DFT results

SevenNet-l3i5 (machine-learned potential) run on Na2NbVS4 (space group P-6m2) finished: lowest optical phonon frequency at Γ (imaginary shown as negative) = 41.91 cm^-1
HSE06 run on NiAgPd2In2 (space group P3m1) finished: lowest optical phonon frequency at Γ (imaginary shown as negative) = 77.05 cm^-1
PBEsol run on Ta3TiC2Pb2 (space group P3m1) finished: lowest optical phonon frequency at Γ (imaginary shown as negative) = 49.76 cm^-1
PET-OMat-S (machine-learned potential) run on NbW2Co4 (space group I4mm) finished: lowest optical phonon frequency at Γ (imaginary shown as negative) = 77.06 cm^-1
PET-OMat-S (machine-learned potential) run on In2B3AsSb4 (space group R3m) finished: lowest optical phonon frequency at Γ (imaginary shown as negative) = 29.46 cm^-1
SevenNet-0 (machine-learned potential) run on GaLuO3 (space group Cmcm) finished: lowest optical phonon frequency at Γ (imaginary shown as negative) = 84.24 cm^-1
SevenNet-0 (machine-learned potential) run on Ni3AgCuIn3 (space group Pmm2) (remark: doubtful: it relaxed to a cell whose proportions differ from the given one's by over 8%) finished: lowest optical phonon frequency at Γ (imaginary shown as negative) = 40.54 cm^-1
r2SCAN run on TaTi5Pt2 (space group P-4m2) finished: lowest optical phonon frequency at Γ (imaginary shown as negative) = 112.9 cm^-1
r2SCAN run on cubic scandium nitride, biaxially strained by +1% in the (001) plane finished: lowest optical phonon frequency at Γ (imaginary shown as negative) = 273.4 cm^-1
PBEsol run on magnesium boron nitride (space group P4/mmm) finished: lowest optical phonon frequency at Γ (imaginary shown as negative) = 145.3 cm^-1
PET-OMat-S (machine-learned potential) run on Rb2PbCl4 (space group C2/m) (remark: doubtful: it relaxed to a cell whose proportions differ from the given one's by over 8%) finished: lowest optical phonon frequency at Γ (imaginary shown as negative) = 38.94 cm^-1
PET-OMat-S+D3(BJ) (machine-learned potential) run on C8H10N2O3 (space group Cc), at 8 GPa finished: lowest optical phonon frequency at Γ (imaginary shown as negative) = 45.86 cm^-1
HSE03 run on Y2W (space group I4/mmm), at a pressure of 8 GPa finished: lowest optical phonon frequency at Γ (imaginary shown as negative) = 122.2 cm^-1
PET-OMat-S (machine-learned potential) run on Ga5NAs3P (space group R3m) finished: lowest optical phonon frequency at Γ (imaginary shown as negative) = 44.50 cm^-1
PET-OMat-S (machine-learned potential) run on NbCo7 (space group Fm-3m) finished: lowest optical phonon frequency at Γ (imaginary shown as negative) = 85.94 cm^-1
MACE-MPA-0+D3(BJ) (machine-learned potential) run on Ga2Si4O11 (space group P-1) finished: lowest optical phonon frequency at Γ (imaginary shown as negative) = -155.0 cm^-1